First-principles data

tetragonal cesium niobium oxide (Cs3NbO8) in I-42m, fixed Rb3NbO8 cell
functional: HSE06
bulk modulus B: 52 GPa

trigonal WNbSeTe3 in P3m1
functional: SCAN+rVV10
V/N: 24.7 Å³/atom

Y4SiPTe2 in Imma
functional: r2SCAN
density: 5.186 g/cm^3
mean NN distance: 2.919 Å
lattice parameter a: 8.418 Å
lattice parameter b: 11.97 Å
unit cell dimension c: 8.511 Å
average nearest-neighbor distance at the 6-coordinate Si site: 2.854 Å

cubic V-Al compound VAl4 in Im-3m
functional: SCAN
remark: doubtful
density of electronic states g(E) within roughly 0.2 eV on either side of the Fermi level: 0.582 states/eV per atom

orthorhombic indium silver antimonide (In2AgSb) in Amm2
functional: PET-MAD-S 1.6 (machine-learned potential)
V/N: 28.4 Å³/atom

tetragonal ordered AlP0.5As0.5 in P-4m2, fixed Ga2PAs cell
functional: GFN1-xTB (tight binding)
remark: without LO-TO splitting
top zone-centre optical mode: 365 cm-1

rhombohedral nickel oxide (Ni3O8) in R-3
functional: vdW-DF2
remark: doubtful: it includes the strain energy of another functional's geometry
formation enthalpy: -0.60 eV/atom

hexagonal Mn-Pd compound Mn5Pd in P-62m
functional: PBEsol
density of electronic states g(E) within roughly 0.2 eV on either side of the Fermi level: 1.338 states/eV per atom
Hill-averaged shear modulus G_H: 117.4 GPa
E_VRH: 310.7 GPa
c11: 427.1 GPa
c12: 253.7 GPa
c13: 184.1 GPa

tetragonal yttrium cobalt ruthenium germanide (YCoRuGe2) in I-4m2
functional: PBEsol
V/N: 16.4 Å³/atom

C10H10Br4 in P21/c, at 4 GPa
functional: PBEsol+D3(BJ)
calculated minimum vertical band gap: 2.615 eV

orthorhombic YAuOS in Cmme, biaxial ε_∥ = +2%, (001) plane
functional: B3LYP
calculated minimum vertical band gap: 1.764 eV

rhombohedral ruthenium cobalt nickel silicide (RuCo2Ni2Si10) in R3m, at 3 GPa
functional: MS-B86bl
density of electronic states g(E) within roughly 0.4 eV on either side of the Fermi level: 0.260 states/eV per atom

monoclinic Mg-Pt-Ga compound Mg3Pt2Ga4 in C2/m
functional: PBEsol
formation enthalpy: -0.56 eV/atom

In2O3 in Pbcn, +2.4% shear strain between [001] and [010]
functional: LDA
remark: doubtful
hole conductivity effective mass (directional harmonic mean): 2.016 m0

Au5Pt in P-62m
functional: HSE06
V/N: 17.1 Å³/atom

rhombohedral PbGe3Te4 in R3m, at 2 GPa
functional: r2SCAN
lowest photon energy hν with α ≥ 10 μm⁻¹: 1.101 eV
optical reflectivity at a wavelength of 589 nm: 60.16 %
589 nm refractive index: 5.088
k at 589 nm: 3.744
193 nm refractive index: 0.972
k at 193 nm: 1.968